crystal, system, functional, remark, result
amorphous In-Ga-Zn oxide (In:Ga:Zn = 3:2:1), "Zn atom (bonded to 4 O; 3.57 Å from the defect) at interstitial H (charge -1; as H on metal; nearest metals In at 1.8 Å, In at 2.2 Å, Ga at 3.0 Å, Zn at 3.6 Å and In at 3.7 Å)", HSE06 on r2SCAN geometries, such values missed their lab check; a learned potential made the glass; usually not the lowest form at this charge; includes a lasting rearrangement of the glass, quadrupole coupling C_Q of ⁶⁷Zn 21.1 MHz
solid Mn(C6H5O)(CO)3 (C6H5O has SMILES [O-]C=C1C=CC=C1), "molecular crystal, sp. gr. P21/c, Z(primitive) = 4", rev-vdW-DF2, this method missed its lab check on differences between like compounds; this functional's sublimation energies depend on the pseudopotentials, static sublimation energy (no vibrations) 100.7 kJ/mol; sublimation enthalpy at 298 K 94.7 kJ/mol; energy to separate the crystal into unrelaxed molecules 102.3 kJ/mol; energy change of a free molecule on relaxing from its shape in the crystal -1.6 kJ/mol
V atom occupying an Ru site in amorphous Ru50Ti50, arithmetic mean over sites, r²SCAN, a learned potential made the glass, Bader charge of V 0.31 e; Bader volume of V 13.6 Å³; magnetic moment of V 0.8 μB; distance from V to its nearest atom 2.43 Å
RuCp2 adsorbed on Al/Ru-terminated RuAl(110), -, r2SCAN+rVV10//rev-vdW-DF2, the same calculation in rev-vdW-DF2 missed its lab check; the slab's lower magnetic state isn't used, "adsorption energy (negative if bound) -1.01 eV; formation energy (against Ru(s), CH4(g) and H2(g)) 12.33 eV"
β-Si3N4(0001) surface terminated with 6.0 OH and 6.0 NH per nm², "band of the bend of NH bonded to two Si (mixed with the antisymmetric Si-N stretch of NH bonded to two Si; 2 modes per cell) at the reacting site after the step O-H* + HfCl4 → O-HfCl3* + HCl, 1.5 nm² surface cell", GGA-PBEsol, not checked against measurements; the product may have lower forms, "infrared intensity (per cell, field normal to the surface) 23 km/mol"
rutile SnO2, "mercury-on-tin substitution, total magnetization (μB): 1 for q = -1, 0 for q = -2", HSE06 + one-dimensional multiphonon theory, "from an extrapolated curve; other routes probably dominate; such values missed their lab check badly, and real capture can be far faster", direct multiphonon capture cross-section at 300 K (hole capture at charge -2) 2.6e-22 cm²; direct multiphonon capture cross-section at 150 K (hole capture at charge -2) 1.1e-22 cm²; direct multiphonon capture cross-section at 450 K (hole capture at charge -2) 1.2e-21 cm²; direct multiphonon capture coefficient at 300 K (hole capture at charge -2) 2.5e-15 cm³/s; activation energy of the capture cross-section near 300 K (hole capture at charge -2) 0.07 eV
CH3 adsorbed on (321)-oriented Mo precovered with ethylbenzene at 1.2 × 10¹⁴ molecules/cm², "1.67 nm² cell, PhEt: ethylbenzene", r2SCAN+rVV10//rev-vdW-DF2, the same calculation in rev-vdW-DF2 missed its lab check on clean surfaces, adsorption energy (negative if bound) -2.79 eV
B_C + H near the 4H-SiC/SiO2 interface (polar faces), "d = 3.8 Å into 4H-SiC, interface 1: SiO2/Si-face 4H-SiC(0001)", HSE06, one site in one model; one charge is only metastable; this method missed its lab check, transition level above valence band of 4H-SiC (0/-1) 3.42 eV
AlN, "calcium-on-aluminum substitution adjacent to a titanium-on-aluminum substitution, charge +1, spin 1/2, about C1 symmetry, nucleus: Al with 4 N at 1.85 to 1.90 Å, 1.9 Å from the atom with the most spin, the higher in isotropic coupling's size of 2 such", DD-PBE0 on HSE06 geometries, the isotropic part lacks core polarization, isotropic ²⁷Al hyperfine coupling a -28.4 MHz; axial ²⁷Al hyperfine coupling b (A∥ = a + 2b) 0.87 MHz
a free-standing (100) film of 6 cation layers cut from β (C2/m) Ga2O3, "indexed on a 12.2 × 3.0 × 5.8 Å cell, 2×1 cell, bare, doped with 2 Zn for Ga and 1 O vacancy per 35 Å² cell, dopants in the second cation layer", PBEsol on r2SCAN+rVV10 geometries, not checked against measurements, solution energy (taking up wurtzite ZnO and giving off β-Ga2O3) 0.754 eV per Zn; change on doping in the vacuum-level step (face near the dopants minus far face) -0.08 eV
"breakup of surface-bound SiH3I into an adsorbed SiH2I fragment and one hydrogen adatom on the scandium/silicon-terminated (010) face of ScSi (c the shortest axis, b the longest)", -, RPBE//rev-vdW-DF2, "the path may rise further; the barrier may be far too high, as the path may not begin at the reactant's lowest pose; it probably has a faster way to split; only an estimate, as no saddle converged", energy of the transition state relative to the gas-phase reactant -0.09 eV
a-HfO2 (6.7 OH/nm²), "Cl atom (in Cl5W; bonded to W; Cl-W 2.34 Å) of reacted WCl6 (split into Cl5W (on Hf and O) and Cl (on Hf)), adsorbed at a surface density of 0.84 × 10¹⁴ per cm²", r2SCAN on r2SCAN+rVV10 geometries, "one small patch, and a learned potential made the glass; other products may be lower; less sure, as electrons probably drifted into a level that the hole pulls down", "Bader charge of Cl (with the core hole, counting its charge) 0.09 e; adsorbate's gain of Bader electrons with the core hole (which overstates the charge transfer) 0.24"
"the aqueous conversion of [Zn(C3H4N2)2(OH)(H2O)2]⁺ (trigonal bipyramidal, singlet, ligand bound by 2 ring N, protonated at ring N ×2) to [Zn(C3H3N2)(C3H4N2)(H2O)3]⁺ (trigonal bipyramidal, singlet, ligand bound by 2 ring N, protonated at ring N)", "balanced by liquid water; ligand, in any protonation state: pyrazole", ωB97M-V/SMD//B3LYP-D4 with no outer waters, not checked against measurements, standard Gibbs energy change at 25 °C 2.3 kJ/mol
reaction CH3C(C)C(C)CH3* → 2 CH3CC* on Ru/Si-terminated CsCl-type RuSi(110) precovered with 14.4 Si per nm², supercell area of 0.97 nm², optB88-vdW//rev-vdW-DF2, "the same calculation in rev-vdW-DF2 missed its lab check on clean surfaces' barriers; the surface itself rearranges; the layer rearranges into a higher form than its reference, and a lower one may exist; the barrier may be too low, as DFT didn't follow the whole path", activation barrier from the adsorbed reactant 3.45 eV
"α-Al2O3(0001) after fluorination, with 15.3 bridging F per nm²", "recoil ejection of AlF3 from the surface, outward normal recoil on the AlF3 moiety as a whole, bridging ligands shared with neighbours included, surface coordination 3 Al-O/3 F-Al, Al 0.84 Å down from the highest atom, 1.37 nm² surface cell, 0 K", r2SCAN+rVV10 on r2SCAN geometries, not checked against measurements, frozen-atom removal energy (to take neutral AlF3 far away with every atom frozen) 9.52 eV
hydroxylated (101) face of α-cristobalite SiO2 with 4.9 OH nm⁻² present as single silanols, "band of the O-H stretch of hydrogen-bonded OH bonded to Si (one mode per cell) at the reacting site before the step O-MoCl4* + SiH4 → O-MoHCl3* + SiH3Cl (earlier: MoCl5 binds at O-H and loses Cl as HCl), 1.6 nm² surface cell", rev-vdW-DF2, not checked against measurements, "infrared intensity (per cell, field normal to the surface) 73 km/mol"